compound & symmetry & functional & result \\
\hline
orthorhombic AlGa3Hf4 & Pmm2, #25 & optB86b-vdW & N(E) within ~0.2 eV of E_F 0.554 states/eV per atom \\
MgAu2In & Fm-3m & HSE06 & N(E) within ~0.2 eV of E_F 0.215 states/eV per atom; mean magnitude of the group velocity on the Fermi surface 16.32 10⁵ m/s \\